Computed values

r2SCAN+rVV10//rev-vdW-DF2 predicts that Rh(100): cyclo[CH$_2$CH$_2$CH$_2$CH$_2$CH$_2$CH$_2$]* → cyclo[CH$_2$CH$_2$CH$_2$CH$_2$CH$_2$CH]* + H* (remark: not checked against measurements) has a Δ$_r$E for separately adsorbed species of -0.19 eV.